{"formula": "extra hydrogen atom in an interstitial position near the boundary between HfO₂/SiO₂ and the (001) face of Si₀.₇₅Ge₀.₂₅ strained to match silicon", "case": "depth 1.4 Å into a-SiO₂ above interface 1, the upper Si₀.₇₅Ge₀.₂₅(001) face, Si coordination 2 at charge +1 and 1 at charge -1", "xc": "TASK", "remark": "one site in one model; shallow levels aren't counted; its rebonding leaves an atom further out short of a bond", "preferred charge state in the p-type limit (Fermi level at the Si₀.₇₅Ge₀.₂₅ VBM) [e]": 0.00, "charge state with the lowest formation energy for EF at the CBM of Si₀.₇₅Ge₀.₂₅ [e]": -1}